monoclinic Sn₂Ge₃S₂Te₃ (space group Cm) by PET-MAD-S 1.6 (machine-learned potential) → volume 27 Å³/atom
tetragonal Ge₄Si (space group I4̄m2), Mn substitutional on Si, on 1 of 6 sublattice sites by rVV10+U (remark: doubtful: the moment doesn't fit the electron count, so bands are partly filled on this k-mesh) → net spin moment of the cell 3.341 μB, largest spin moment on one atom 4.131 μB
Ga2AsSb (space group P3m1) by PBE+D3(BJ) → calculated band gap 0.0 eV; vs expt.: GaAs0.5Sb0.5 (alloy, F-43m): band gap = 0.81 eV
orthorhombic CdGeAs₂ (cadmium germanium arsenide) (space group Amm2), In substitutional on Ge (site 1 of 2), In doping level: 12.5% by PBE (remark: doubtful: the average over energy may be far from the value at the Fermi level itself, and can even change the other way) → density of states within about 0.4 eV of the Fermi level 0.266 states/eV per atom